According to LDA, the (0 0 1) surface plane of Ti₂ZrN₃ (Immm) (film 4.6 angstroms in thickness) (remark: doubtful: it includes the strain energy of another functional's geometry) has a surface formation energy of 3.42 J/m2.

At the r2SCAN level, a neutral tellurium-site vacancy (next to 1 Mo and 2 Re) in ReMoS₂Te₂ (Imm2) (24-atom supercell) shows a near-Fermi-level density of states (DOS, window half-width ≈ 0.4 eV) of 0.367 states/eV per atom.

At the AM05 level, an antimony-on-germanium substitution (site 3 of 6) in Ge₆Si (C2/m) (1-in-36 replacement) (remark: doubtful: it includes the strain energy of another functional's geometry) shows a substitution energy E_sub of 0.84 eV.

At the PET-OMAD-S+D3(BJ) (machine-learned potential) level, Al₂Ga₂InSb₅ (Imm2) shows a frequency of the lowest Γ-point optical mode (negative values denote imaginary frequencies) of 36.89 1/cm.

According to optB88-vdW, a freestanding sheet of ordered PbSe₀.₆₂₅S₀.₃₇₅ has an E_vac − E_CBM of 3.10 eV.

At the r2SCAN level, a neutral nitrogen interstitial in ZrHfCN (P4/mmm) (32-atom supercell, referenced to the pure elements) shows an energy of formation of 2.93 eV.

According to HSE06@PBE, the (1 0 0) surface plane of CsO₃Cl (Pmn2₁) (film 13.1 angstroms in thickness) has an E_vac − E_CBM of 0.82 eV.

According to PBEsol, the (101) surface of HfGeO4 (I41/a) (8.8 Å film) has a surface formation energy of 1.70 J/m2.

At the PBE level, the (0 1 0) surface plane of AuCoSi₂ (Pmc2₁) (film 12.0 angstroms in thickness) shows a surface formation energy of 1.35 J/m2.

At the PBEsol level, Si substituting for Ga in GaAl (R-3m) (1 in 16) shows a lattice parameter along the a axis of 2.879 Å, a length of lattice vector c of 14.04 Å, an average nearest-neighbor distance at the 12-coordinate dopant site of 2.857 Å and a relative change in mean atomic volume of -0.439 %.

According to PBE, AlTaO4 (Pbcn) (remark: doubtful: it includes the strain energy of another functional's geometry) has a formation enthalpy of -2.93 eV atom⁻¹.

At the PBEsol level, a vanadium-on-niobium substitution in NbTaC (P3m1) (11.1% V doping) shows a lattice parameter along the a axis of 3.091 Å, a length of lattice vector c of 4.914 Å, an average nearest-neighbor distance at the 3-coordinate dopant site of 2.092 Å and a relative change in mean atomic volume of -1.198 %.

According to r2SCAN, InSc₅N₆ (C2/m) has a lattice parameter along the a axis of 10.15 Å, a lattice parameter b of 4.535 Å, a length of lattice vector c of 6.420 Å, a density ρ of 5.020 g/cm³, a mean distance to the closest neighbouring atom of 2.235 Å and an interaxial angle β in the conventional cell of 108.5 deg.

At the LDA level, a bismuth-on-selenium substitution in ordered MgTe₀.₂₅Se₀.₇₅ (P4̄3m) (1-in-12 replacement) shows a net spin magnetization integrated over the cell of 0.998 Bohr magnetons and a maximum site-projected spin moment of 0.211 Bohr magnetons.

At the PET-OMat-S (machine-learned potential) level, the (112̄0) surface plane of sodium bismuth sulfide (NaBiS₂) (R3̄m) (film 6.1 angstroms in thickness) shows a surface formation energy of 0.62 J/m2.

At the PBE level, ordered Cs₀.₇₅Rb₀.₂₅H (Pm3̄m) (remark: doubtful: it includes the strain energy of another functional's geometry) shows a mixing energy relative to RbH and CsH in the Fm3̄m structure of 7.310 meV atom⁻¹.